When a neutral vacant nickel site (Va<sub>Ni</sub>) (next to 4 Mn and 8 Ni) in intermetallic MnFeNi<sub>6</sub> (P4/mmm) (32-atom supercell) is calculated with PBEsol+DMFT, the maximum long-time d-shell magnetic moment in the paramagnetic phase is 3.548 μB and the maximum instantaneous local moment of a d shell is 3.706 μB.
When intermetallic Zr<sub>5</sub>Zn (P4/mmm) is calculated with r²SCAN, the DOS near E<sub>F</sub> (about ±0.2 eV) is 1.231 states/eV per atom.
When intermetallic LaIr<sub>2</sub>PdAl<sub>4</sub> (R-3m) is calculated with r2SCAN+SOC (remark: doubtful: it includes the strain energy of another functional's geometry), the enthalpy of formation is -0.86 eV/atom.
We ran GGA-PBEsol on RhPt5 (Cmmm) and found that its enthalpy of formation is -0.01 eV/atom.
When a (001)-oriented intermetallic Nb<sub>2</sub>W<sub>8</sub>Mo surface (C2/m) (6.8 Å thin film) is calculated with HSE, the DOS near E<sub>F</sub> (about ±0.2 eV) is 0.720 states/eV per atom.
We ran HSE on a substitutional yttrium impurity at the lanthanum site (Y<sub>La</sub>) in barium lanthanum zinc sulfide BaLa<sub>2</sub>ZnS<sub>5</sub> (I4/mcm) (1 of 8 replaced) and found that its calculated largest energy gap near the Fermi level is 2.268 eV and its calculated energy separation between the highest filled and lowest empty states is 2.268 eV.
We ran r²SCAN on a neutral vacant rhodium site (Va<sub>Rh</sub>) in intermetallic CrIr<sub>2</sub>Rh (I-4m2) (32-atom supercell) and found that its DOS near E<sub>F</sub> (about ±0.4 eV) is 0.963 states/eV per atom, its spin polarization near E<sub>F</sub> is 11.83 %, its total magnetic moment per cell is 17.37 μB and its maximum local spin moment is 2.660 μB.
We ran GGA-PBEsol on a substitutional bismuth impurity at the calcium site (Bi<sub>Ca</sub>) in orthorhombic CaVO<sub>3</sub> (1 of 8 replaced) (remark: doubtful: the cells may be in different spin or electronic states, so their differences needn't come from the stated change) and found that its total magnetic moment per cell is 0.008 μB.
When a neutral phosphorus-on-aluminum antisite defect (P<sub>Al</sub>) (next to 3 As and 1 P) in Al<sub>6</sub>PAs<sub>5</sub> (C222) (48-atom supercell) is calculated with M06 (remark: doubtful), the calculated largest energy gap near the Fermi level is 1.582 eV.
When a (11-20)-oriented surface of cobalt palladium silicide CoPdSi<sub>4</sub> (R-3m) (3.9 Å thin film) is calculated with GGA-PBEsol, the surface formation energy is 1.48 J m⁻².
When a (110)-oriented intermetallic Sr<sub>2</sub>Cu surface (I4/mmm) (8.0 Å thin film) is calculated with GGA-PBEsol, the vacuum work function is 2.61 eV.
We ran GGA-PBEsol on a (100)-oriented surface of platinum germanide Pt<sub>8</sub>Ge (I4/mmm) (8.3 Å thin film) and found that its surface formation energy is 1.94 J m⁻².